Computed values

Task: estimate the r2SCAN result for In7N2PAs4 in Imm2 (at 3 GPa).
Answer: lattice constant a 4.049 Å, cell parameter along the b axis 4.050 Å, c-axis length 39.14 Å, theoretical density 6.016 g cm⁻³, mean nearest-neighbor separation 2.424 Å and minimum first-shell coordination distance d_min of As 2.564 Å

Task: estimate the HSE06 result for orthorhombic indium oxide in Cmc2_1 (-1.5% (001) biaxial strain).
Answer: lattice constant a 11.00 Å, cell parameter along the b axis 6.151 Å, c-axis length 5.666 Å, theoretical density 4.808 g cm⁻³, mean nearest-neighbor separation 1.998 Å and minimum first-shell coordination distance d_min of O 1.968 Å
In experiments on unstrained In2O3 (Ia-3), the density is 7.12 g/cm³ (bulk).

Task: estimate the r2SCAN result for orthorhombic NbSiV2 in Ama2 (+0.5% (100) biaxial strain).
Answer: lattice constant a 4.862 Å, cell parameter along the b axis 6.842 Å, c-axis length 6.829 Å, theoretical density 6.518 g cm⁻³, mean nearest-neighbor separation 2.455 Å and minimum first-shell coordination distance d_min of V 2.357 Å

Task: estimate the PBEsol result for trigonal potassium hexafluoroplatinate(IV) in P-3m1.
Answer: lattice constant a 5.782 Å, c-axis length 4.602 Å, theoretical density 4.827 g cm⁻³ and mean nearest-neighbor separation 2.146 Å
Experimentally, it has a = 5.76, c = 4.64 Å (trigonal).

Task: estimate the PBEsol result for Mg2ZnBN3 in P63/mmc.
Answer: lattice constant a 3.436 Å, c-axis length 16.53 Å, theoretical density 3.278 g cm⁻³ and mean nearest-neighbor separation 1.743 Å

Task: estimate the r2SCAN result for rock salt niobium carbide in Fm-3m.
Answer: lattice constant a 4.482 Å, theoretical density 7.741 g cm⁻³, mean nearest-neighbor separation 2.241 Å, minimum first-shell coordination distance d_min of Nb 2.241 Å and maximum first-shell Nb–neighbour separation r_max 2.241 Å
Experimentally, it has a = 4.46 Å (fcc) and a density of 7.6 g/cm³ (given as specific gravity).

Task: estimate the PBEsol result for 2H-zinc sulfide (+3% (11-20) biaxial strain).
Answer: lattice constant a 3.846 Å, c-axis length 6.392 Å, theoretical density 4.061 g cm⁻³, mean nearest-neighbor separation 2.338 Å, minimum first-shell coordination distance d_min of Zn 2.338 Å and maximum first-shell Zn–neighbour separation r_max 2.366 Å
Experiment gives unstrained ZnS (wurtzite 2H, P63mc) a density of 4.089 g/cm³ (X-ray density). Experiment gives unstrained ZnS (wurtzite, P63mc) a = 3.81, c = 6.26 Å.

Q: What does r2SCAN give for tetragonal AgAl5Ti4 in P4/mmm (under uniaxial strain of +1.6% in the [001] direction)?
A: The lattice constant a is 2.823 Å, the c-axis length is 20.30 Å, the theoretical density is 4.459 g cm⁻³, the mean nearest-neighbor separation is 2.816 Å, the minimum first-shell coordination distance d_min of Ag is 2.823 Å and the maximum first-shell Ag–neighbour separation r_max is 2.858 Å.